Computed values

Formula; Space group; System; Method; Calculated Eg (direct) [eV]; experimental value
thallium(I) bromide; Fm-3m; keeping the TlI lattice; PBE; 2.659; unstrained TlBr (Pm-3m): smallest direct gap = 3.02 eV